Calculated properties

CCSD(T)-corrected RPA+rSE//r2SCAN+rVV10 run on MeNH2 adsorbed on Si(100)-(2×1), with one H on each dimer atom, associative (non-dissociative) adsorption at 0.85 nm⁻² (remark: not checked against measurements) finished: adsorption energy (negative if bound) = -0.28 eV
RPBE//rev-vdW-DF2 run on IrCp(CO)2 adsorbed on Ir(211) (remark: the same calculation in rev-vdW-DF2 missed its lab check; a pose with a barely broken bond is lower; some starts fell apart, so it may be short-lived) finished: adsorption energy E_ads (negative = bound) = -2.63 eV, formation energy taking Ir(s), CH4(g), H2O(g) and H2(g) as the reference states = 8.07 eV
vdW-DF2 run on MeCHO adsorbed on bare Mo(110), associative (non-dissociative) adsorption at 0.89 nm⁻² (remark: the same calculation in r2SCAN+rVV10 missed its lab check) finished: adsorption energy (negative if bound) = -1.38 eV
HSE06-D3//r2SCAN+rVV10 run on dicobalt hexacarbonyl tert-butylacetylene adsorbed on amorphous HfO2 with 6.7 OH per nm², associative (non-dissociative) adsorption at 0.42 nm⁻² (remark: not checked against measurements; one small patch, and a learned potential made the glass) finished: adsorption energy (negative if bound) = -1.40 eV
vdW-DF2 run on Hf(NEt2)4 adsorbed on bare Cu(111), associative (non-dissociative) adsorption at 0.67 nm⁻² (remark: the same calculation in r2SCAN+rVV10 missed its lab check) finished: adsorption energy (negative if bound) = -1.02 eV
rev-vdW-DF2 run on SiHI3* on mixed Ru/Si-terminated RuSi(110) (CsCl structure) (remark: this method missed its lab check) finished: adsorption energy E_ads (negative = bound) = -1.14 eV, formation energy referenced to gas-phase HI, SiH4 and H2 = -3.16 eV
optB88-vdW//rev-vdW-DF2 run on HCOOH on Ru(0001) precovered with 1.3 ethylbenzene molecules per nm², 1.59 nm² cell, PhEt: ethylbenzene (remark: the same calculation in rev-vdW-DF2 missed its lab check on clean surfaces) finished: adsorption energy E_ads (negative = bound) = -0.78 eV
r2SCAN+rVV10 run on PH3* on diamond(100)-2×1 with singly H-terminated dimer atoms, associative (non-dissociative) adsorption at 0.99 nm⁻² (remark: not checked against measurements) finished: adsorption energy (negative if bound) = -0.17 eV
RPBE-D3//r2SCAN+rVV10 run on N,N'-diisopropylacetamidine adsorbed on hydroxylated α-Al2O3(0001), with 15.3 bridging OH per nm², associative (non-dissociative) adsorption at 0.73 nm⁻² (remark: not checked against measurements) finished: adsorption energy (negative if bound) = -0.94 eV
RPBE//rev-vdW-DF2 run on SiCl3N(C(CH3)(NCH(CH3)2))(CH(CH3)2) on the silicon-terminated face of (111)-oriented NiSi2 (remark: the same calculation in rev-vdW-DF2 missed its lab check; a lower, chelated state may have been missed) finished: adsorption energy E_ads (negative = bound) = 0.92 eV, formation energy relative to CH4(g), NH3(g), SiH4(g), HCl(g) and H2(g) = 7.05 eV
RPBE//rev-vdW-DF2 run on Al(CH3)ClF* on Al-terminated Al3Ta(110) (remark: the same calculation in rev-vdW-DF2 missed its lab check) finished: adsorption energy E_ads (negative = bound) = -1.29 eV, ΔE_form, energy zero set by solid Al and CH4, HCl, HF and H2 gases = -2.94 eV
RPBE-D3//r2SCAN+rVV10 run on Cr(CO)6-adsorbed α-cristobalite SiO2 (101) surface, 4.9 single silanol groups/nm², associative (non-dissociative) adsorption at 0.61 nm⁻² (remark: the same calculation in r2SCAN+rVV10 missed its lab check) finished: adsorption energy (negative if bound) = -0.46 eV